With SevenNet-l3i5 (machine-learned potential), we obtain for HfAu5Zn4 (P4/mmm, tetragonal) an elastic stiffness constant C11 of 120.0 GPa, an elastic stiffness constant C12 of 123.7 GPa, an elastic stiffness constant C13 of 120.8 GPa, an elastic stiffness constant C33 of 130.4 GPa and an elastic stiffness constant C44 of 8.04 GPa.

Calculations on Cs3Ag2Cl3Br2 (I4/mmm, tetragonal) with PET-OMAD-S (machine-learned potential) (remark: doubtful: the cell is unstable against strain in DFT) yield an elastic stiffness constant C11 of 16.26 GPa, an elastic stiffness constant C12 of 26.57 GPa, an elastic stiffness constant C13 of 12.66 GPa, an elastic stiffness constant C33 of 37.82 GPa and an elastic stiffness constant C44 of 3.62 GPa.

With PET-OMat-S (machine-learned potential), we obtain for Nb4GeSe8 (F-43m, cubic) an elastic stiffness constant C11 of 79.35 GPa, an elastic stiffness constant C12 of 42.40 GPa and an elastic stiffness constant C44 of -28.69 GPa.

With PET-MAD-S 1.6 (machine-learned potential), we obtain for AuZn2Ga (P4/mmm, tetragonal) an elastic stiffness constant C11 of 73.59 GPa, an elastic stiffness constant C12 of 77.59 GPa, an elastic stiffness constant C13 of 76.14 GPa, an elastic stiffness constant C33 of 209.1 GPa and an elastic stiffness constant C44 of 39.49 GPa.

With rVV10, we obtain for Fe2Te (P-3m1, trigonal) an elastic stiffness constant C11 of 112.9 GPa, an elastic stiffness constant C12 of 31.88 GPa, an elastic stiffness constant C13 of 19.35 GPa, an elastic stiffness constant C33 of 58.80 GPa, an elastic stiffness constant C44 of 12.24 GPa and a Poisson's ratio (Hill) of 0.280.

Calculations on Ba2Pt (R-3m, rhombohedral) with SevenNet-l3i5 (machine-learned potential) yield an elastic stiffness constant C11 of 30.25 GPa, an elastic stiffness constant C12 of 3.79 GPa, an elastic stiffness constant C13 of -0.02 GPa, an elastic stiffness constant C33 of 0.07 GPa and an elastic stiffness constant C44 of 0.00 GPa.

With PET-OMat-S (machine-learned potential), we obtain for SnHg3S4 (I-42m) (remark: doubtful: the cell is unstable against strain in DFT) an elastic stiffness constant C11 of 52.20 GPa, an elastic stiffness constant C12 of 41.81 GPa, an elastic stiffness constant C13 of 41.30 GPa, an elastic stiffness constant C33 of 52.00 GPa and an elastic stiffness constant C44 of -7.80 GPa.

Calculations on Zn3Al (P4/mmm, tetragonal) with MACE-MPA-0 (machine-learned potential) yield an elastic stiffness constant C11 of 74.62 GPa, an elastic stiffness constant C12 of 77.87 GPa, an elastic stiffness constant C13 of 47.99 GPa, an elastic stiffness constant C33 of 101.3 GPa and an elastic stiffness constant C44 of -3.44 GPa.